Calculated properties

Q: What does PBEsol give for Pt4PdZn5 (space group P4/mmm)?
A: The second-order elastic constant C33 is 230.8 GPa, the second-order elastic constant C44 is 88.04 GPa, the Poisson's ratio (Hill) is 0.339, the speed of sound (longitudinal, polycrystalline) is 4.476 km s⁻¹, the S-wave velocity of the polycrystalline material is 2.211 km s⁻¹ and the ΘD (elastic) is 307.3 K.